Calculations on orthorhombic LaRhIn₂ (Cmcm) (r2SCAN structure, axes a < c < b) with LAK + Boltzmann transport with a constant mean free path (remark: the same calculation in r2SCAN missed its lab check) yield a Hall carrier concentration nH at 295 K (from the magnitude of the mean RH) of 4.58 ×10²² cm⁻³ and a Hall mobility at 295 K normalized to a 1 nm mean free path of 0.670 cm² V⁻¹ s⁻¹. Calculations on an oxygen vacancy in a stack of (010)-oriented monoclinic HfO₂ between two Mo(110) electrodes (4.0 Å from the electrode's outer plane at interface 1, in the monoclinic HfO2, at a site bonded to 4 Hf, 9.4×10¹³ per cm²) with LAK (remark: one site in one model; not checked against measurements) yield a formation energy at the Fermi energy of the electrode, using the O₂ molecule as the chemical potential reference of 6.62 eV, a scavenging energy for moving this site's O to an interstitial site inside the electrode (negative = favourable) of 6.01 eV and a reaction energy for moving this site's oxygen atom to the nearer interface (negative = exothermic) of 1.99 eV. With r2SCAN meta-GGA, we obtain for an In atom (bonded to 4 O; 3.79 Å from the defect) at interstitial H (charge -1; as a hydroxyl; nearest metals In at 2.6 Å, In at 2.6 Å, In at 3.2 Å, Ga at 3.3 Å and Zn at 3.7 Å) in a-InGaZnO (In:Ga:Zn = 3:1:1) (remark: such values missed their lab check, which had only other elements; a learned potential made the glass; metals trap two of the electrons, and in HSE06 such forms are almost never as stable as charge +1) a ¹¹⁵In NMR quadrupolar coupling parameter C_Q of 200 MHz and an EFG asymmetry parameter η of 0.40. With HSE06 on r²SCAN geometries, we obtain for glide on (111) with slip vector 1/2[11̄0] in cubic GaAs (F4̄3m) (in the shuffle set) (remark: not checked against measurements; the cell has little or no gap) a γus (normal and lateral relaxation) of 1251 mJ/m². Calculations on the surface reaction SiSiSi_ads → Si₂_ads + Si_ads on single-crystal Mo(110) with RPBE//rev-vdW-DF2 (remark: not checked against measurements) yield a reaction energy for separately adsorbed reactants and products of -0.16 eV. With rev-vdW-DF2, we obtain for the reaction WF* + H* → W* + HF* on W(110) (remark: this method missed its lab check; probably too high; only an estimate, as no saddle converged) an activation energy Ea (reference: reactants adsorbed separately) of 2.37 eV. Calculations on a complex of As substituting for Si and a H interstitial defect (As_Si–Hᵢ) in α-quartz SiO₂ (P3₂21) (charge -1, spin 1/2, about C1 symmetry, nucleus: Si with 4 O at 1.60 to 1.63 Å, 3.04 Å from the atom with the most spin) with HSE06 hybrid DFT (remark: this charge is never the stable one; the isotropic part lacks core polarization) yield a ²⁹Si A-tensor principal component of least magnitude of -10.3 MHz, an intermediate-magnitude principal value of the ²⁹Si hyperfine tensor of -10.5 MHz and a ²⁹Si HF tensor principal value Aii (largest in magnitude) of -13.5 MHz. Calculations on the reaction La-O + H2O → La-OH + H-O of one molecule with one La-O bond in LaAlO₃ glass (at one 2.48 Å bond picked as typical, with the attacked La bonded to 8 O, and the leaving O to 4 La at angles of 94°, 98° and 147° to the bond) with r²SCAN+rVV10 (remark: this method missed its lab check on reaction energies; a learned potential made the glass; other bonds change too; the search is unsure in glasses with a metal; the attacked bond doesn't fully break) yield a reaction energy relative to the gas-phase molecule and the pristine glass (negative = exothermic) of -0.46 eV. Calculations on the etch step Cl2(g) → Cl (held as an anion, near the surface but with no covalent bond to it) + Cl (on the site's own Si and its neighbour Ge), with the surface's Si-Ge parted (the first reaction of Cl2 near the Si-Si back bond of (*Ge)(*GeCl)(*Si)SiCl) on Si₀.₅Ge₀.₅(100) (2×1) reconstruction with one Cl on each atom of the dimers (1.22 nm² cell) with RPBE//r²SCAN+rVV10 (remark: r2SCAN+rVV10 missed its lab check on barriers; another bond may react more easily; one random arrangement of the alloy) yield an E(TS) − E(adsorbed state) of 1.00 eV, an ETS relative to the separated reactants of 1.12 eV, a barrier height for the reverse reaction of 0.42 eV and an overall activation energy, taken as the largest climb from any state to a later one of 1.12 eV. With HSE06 hybrid DFT, we obtain for substitutional Zr on the Mo site next to Te vacancy in freestanding 2H-MoTe₂ monolayer (remark: a lower bound, as the guest's own compounds aren't counted; not checked against measurements) an uncharged-defect formation energy (Mo-rich, μ_Zr from bulk hcp Zr) of 0.73 eV and an uncharged-defect formation energy (Te-rich, μ_Zr from bulk hcp Zr) of 0.24 eV. With ωB97M-V//ωB97X-D3(BJ), we obtain for the gas-phase dissociative electron attachment e⁻ + SiHMeCl → SiHCl⁻ + CH3 (remark: not checked against measurements) a 0 K thermochemical threshold energy of 1.30 eV. Calculations on Hf(OtBu)4 adsorbed on amorphous Al2O3 with 7.2 OH per nm² (coverage 0.45 per nm², intact) with r²SCAN+rVV10 (remark: partly dissociated, with a bond stretched by over 18%; one small patch, and a learned potential made the glass; the surface is metastable, as it has a lower form; a bond of the surface opens) yield a closest bonding distance of adsorbate Hf to surface O of 2.33 Å, a closest bonding distance of adsorbate O to surface Al of 1.83 Å, a largest Δd(Hf-O) on adsorption of 0.408 Å and a largest Δd(C-O) on adsorption of 0.034 Å. Calculations on the N_O defect in melt-quenched amorphous InGaZnO₄ (quench rate: 270 K/ps) (at an O site originally bonded to Ga at 1.88 Å, In at 2.08 Å, Zn at 2.28 Å, In at 2.36 Å, Fermi level at the conduction band minimum, against ½N2 and ½O2) with DD-PBE0 (remark: a learned potential made the glass; not checked against measurements, and a related check on crystals missed; a single hole may be bound too weakly; one site in one model) yield an energy required to form the defect in charge state 0 of 4.70 eV. Calculations on a bilayer of MoSSe (Se-Mo-S from the bottom) on MoSSe (S-Mo-Se from the bottom) sliding from AbA BcB to AbA CaC stacking (sites lettered from the bottom, anions in capitals) with rev-vdW-DF2 (remark: the same calculation in r2SCAN+rVV10 missed its lab check; sensitive to the choice of valence shells) yield a domain wall (DW) width (shear type, Frenkel-Kontorova estimate) of 3.98 nm. Calculations on gaseous Mo(dmae) (name: (2-dimethylaminoethoxo)molybdenum) with CCSD(T)//ωB97X-D3(BJ) (remark: not checked against measurements; spin-contaminated) yield a vertical electron affinity (VEA) of 0.28 eV. Calculations on HfO₂:Sr (Pca2₁, 9.38% cation-site substitution, 4.69% of O sites vacant for charge balance) (stress-free, one quasi-random Hf29Sr3O61 cell, single domain, axis 1 the long one and 3 along the polarization as counted from fluorite) with HSE06 hybrid DFT (remark: not checked against measurements; the polar phase is strongly distorted) yield a piezoelectric stress coefficient e31 of 0.82 C/m², a piezoelectric stress coefficient e32 of 0.83 C/m², a piezoelectric stress coefficient e15 of 0.85 C/m² and a piezoelectric stress coefficient e24 of 1.73 C/m².